{"compound": "rhombohedral OsThH6", "space_group": "No. 166", "system": "at 4 GPa", "method": "PBEsol", "remark": "without LO-TO splitting", "highest phonon wavenumber at q = 0 (without LO–TO splitting) [cm^-1]": 2069}
{"compound": "HfPdCuSn", "space_group": "F-43m", "method": "HSE06", "remark": "without LO-TO splitting", "highest phonon wavenumber at q = 0 (without LO–TO splitting) [cm^-1]": 148}
{"compound": "monoclinic SO3", "space_group": "No. 14", "system": "+2.25% biaxial strain in the (001) plane, other dimensions held", "method": "HSE06+D3(BJ)", "remark": "without LO-TO splitting", "highest phonon wavenumber at q = 0 (without LO–TO splitting) [cm^-1]": 1561}
{"compound": "monoclinic WAs2", "space_group": "No. 12", "system": "-1.2% biaxial strain in the (010) plane", "method": "PET-OMat-S (machine-learned potential)", "remark": "without LO-TO splitting", "highest phonon wavenumber at q = 0 (without LO–TO splitting) [cm^-1]": 305}
{"compound": "monoclinic Na2RbCsBrCl3", "space_group": "No. 8", "method": "PBEsol", "remark": "without LO-TO splitting", "highest phonon wavenumber at q = 0 (without LO–TO splitting) [cm^-1]": 186}
{"compound": "orthorhombic Al3Ga2N5", "space_group": "No. 44", "system": "at 15 GPa", "method": "PBEsol", "remark": "without LO-TO splitting", "highest phonon wavenumber at q = 0 (without LO–TO splitting) [cm^-1]": 826}
{"compound": "stannite CuZn2InS4", "space_group": "I-42m", "system": "+0.8% uniaxial strain along [110]", "method": "HSE06", "remark": "without LO-TO splitting", "highest phonon wavenumber at q = 0 (without LO–TO splitting) [cm^-1]": 334}
{"compound": "orthorhombic Sn5Ag", "space_group": "No. 65", "method": "HSE06", "remark": "doubtful: it relaxed to a cell whose proportions differ from the given one's by over 8%; without LO-TO splitting", "highest phonon wavenumber at q = 0 (without LO–TO splitting) [cm^-1]": 106}